Simulation summary

Formula	Space group	System	Method	Result
TlBiCl6	C2/m, No. 12	(100)-oriented surface	vdW-DF3-opt2	surface energy 0.10 J/m2
Mg3PCl3	Pm-3m, No. 221	-	HSE06	calculated band gap 3.30 eV